Within r2SCAN+rVV10, SbTeU in P4/nmm, #129 is found to have a PDOS(EF) of uranium 6d orbitals per eV per atom of U of 0.14, a PDOS(EF) of uranium 5f orbitals per eV per atom of U of 1.37, a PDOS(EF) of antimony 5s orbitals per eV per atom of Sb of 0.040, a PDOS(EF) of antimony 5p orbitals per eV per atom of Sb of 0.25, a PDOS(EF) of tellurium 5s orbitals per eV per atom of Te of 0.002 and a PDOS(EF) of tellurium 5p orbitals per eV per atom of Te of 0.063.
Au4Cu5Zn in C2/m, #12 was studied in r²SCAN, where its PDOS(EF) of copper 3d orbitals per eV per atom of Cu equals 0.099, its PDOS(EF) of gold 5d orbitals per eV per atom of Au equals 0.096 and its PDOS(EF) of zinc 3d orbitals per eV per atom of Zn equals 0.006.
Within r²SCAN, Y10Sn3Sb3 in P-62m is found to have a PDOS(EF) of yttrium 4d orbitals per eV per atom of Y of 0.92, a PDOS(EF) of tin 5s orbitals per eV per atom of Sn of 0.005, a PDOS(EF) of tin 5p orbitals per eV per atom of Sn of 0.085, a PDOS(EF) of antimony 5s orbitals per eV per atom of Sb of 0.006 and a PDOS(EF) of antimony 5p orbitals per eV per atom of Sb of 0.062.
Within r²SCAN, AsFe5 in C2/m, #12 is found to have a PDOS(EF) of iron 3d orbitals per eV per atom of Fe of 0.53, a PDOS(EF) of arsenic 4s orbitals per eV per atom of As of 0.044 and a PDOS(EF) of arsenic 4p orbitals per eV per atom of As of 0.27.
Within r²SCAN, Al3Nb3NiSi2 in P-62m, #189 is found to have a PDOS(EF) of niobium 4d orbitals per eV per atom of Nb of 0.43, a PDOS(EF) of nickel 3d orbitals per eV per atom of Ni of 0.11, a PDOS(EF) of aluminum 3p orbitals per eV per atom of Al of 0.056 and a PDOS(EF) of silicon 3p orbitals per eV per atom of Si of 0.023.
Within r²SCAN, Ca4Pd3 in R-3m is found to have a PDOS(EF) of calcium 3d orbitals per eV per atom of Ca of 0.38 and a PDOS(EF) of palladium 4d orbitals per eV per atom of Pd of 0.087.
Within r²SCAN, CoInPdZr in F-43m, #216 is found to have a PDOS(EF) of zirconium 4d orbitals per eV per atom of Zr of 0.56, a PDOS(EF) of cobalt 3d orbitals per eV per atom of Co of 0.24, a PDOS(EF) of palladium 4d orbitals per eV per atom of Pd of 0.19, a PDOS(EF) of indium 5s orbitals per eV per atom of In of 0.014 and a PDOS(EF) of indium 5p orbitals per eV per atom of In of 0.24.
Pd2Te6Ti in C2/m, #12 was studied in r2SCAN+rVV10, where its PDOS(EF) of palladium 4d orbitals per eV per atom of Pd equals 0.38, its PDOS(EF) of titanium 3d orbitals per eV per atom of Ti equals 0.98, its PDOS(EF) of tellurium 5s orbitals per eV per atom of Te equals 0.017 and its PDOS(EF) of tellurium 5p orbitals per eV per atom of Te equals 0.53.
Cs2Ni2RhS4 in Fmmm was studied in r2SCAN+rVV10, where its PDOS(EF) of nickel 3d orbitals per eV per atom of Ni equals 0.31, its PDOS(EF) of rhodium 4d orbitals per eV per atom of Rh equals 1.00 and its PDOS(EF) of sulfur 3p orbitals per eV per atom of S equals 0.089.
Ta5S8 in P312 was studied in r2SCAN+rVV10, where its PDOS(EF) of tantalum 5d orbitals per eV per atom of Ta equals 0.49 and its PDOS(EF) of sulfur 3p orbitals per eV per atom of S equals 0.078.
ordered Hf1.5Zr0.5Co in Fmm2, #42 was studied in r²SCAN, where its PDOS(EF) of hafnium 5d orbitals per eV per atom of Hf equals 0.66, its PDOS(EF) of zirconium 4d orbitals per eV per atom of Zr equals 0.68 and its PDOS(EF) of cobalt 3d orbitals per eV per atom of Co equals 0.47.
Ge2MoPt2Si in Pmc2_1, #26 was studied in r²SCAN, where its PDOS(EF) of molybdenum 4d orbitals per eV per atom of Mo equals 0.48, its PDOS(EF) of platinum 5d orbitals per eV per atom of Pt equals 0.13, its PDOS(EF) of germanium 4s orbitals per eV per atom of Ge equals 0.026, its PDOS(EF) of germanium 4p orbitals per eV per atom of Ge equals 0.11 and its PDOS(EF) of silicon 3p orbitals per eV per atom of Si equals 0.099.